When Pt6Ag2Zn (space group Fmmm) is calculated with HSE06, the D(E) averaged from about 0.2 eV below to about 0.2 eV above E<sub>F</sub> is 0.522 states/eV per atom.
We ran LDA (VWN) on NiAs-type IrSn and found that its D(E) averaged from about 0.2 eV below to about 0.2 eV above E<sub>F</sub> is 0.400 states/eV per atom and its mean Fermi speed is 7.608 10⁵ m/s.
When tetragonal Au4 Pt4 Zr1 (space group I4/mmm) is calculated with TASK, the D(E) averaged from about 0.2 eV below to about 0.2 eV above E<sub>F</sub> is 0.220 states/eV per atom.
We ran mBEEF on tetragonal Cu1 Pd1 Sn4 (space group P4/mmm) (+1.5% [001] uniaxial strain) and found that its D(E) averaged from about 0.2 eV below to about 0.2 eV above E<sub>F</sub> is 0.321 states/eV per atom.